DFT results

Formula  Symmetry  observed  Functional  Index of refraction  Birefringence
KCuCdS2  I-4m2  -  r2SCAN, of the electrons alone, at long wavelengths  2.248  0.229
ThSe2  Amm2  -  r2SCAN, of the electrons alone, at long wavelengths  3.155  0.018
KTa3O5F6  P-62m  -  r2SCAN, of the electrons alone, at long wavelengths  1.722  0.362
CaSc2O4  Fd-3m  -  r2SCAN, of the electrons alone, at long wavelengths  1.940  0.000
LaBeB3O7  Pc  -  PBEsol, of the electrons alone, at long wavelengths  1.941  0.030
ScAlCO  P-3m1  -  r2SCAN, of the electrons alone, at long wavelengths  2.780  0.472
AlAsO4  I41md  AlAsO4 (trigonal, P3121): refractive index = 1.596 (at 589.6 nm)  r2SCAN, of the electrons alone, at long wavelengths  1.970  0.015
Na3Cu3OTe2  P31m  -  r2SCAN, of the electrons alone, at long wavelengths  2.749  0.918
Li2MgGeO4  P4122  -  r2SCAN, of the electrons alone, at long wavelengths  1.811  0.021
BaH2TeO2F4  Pmn21  -  r2SCAN, of the electrons alone  1.636  0.065
Na5LiO2Se  P4/mmm  -  r2SCAN, of the electrons alone, at long wavelengths  1.772  0.077
NaBiF6  R-3  -  r2SCAN, of the electrons alone, at long wavelengths  1.441  0.010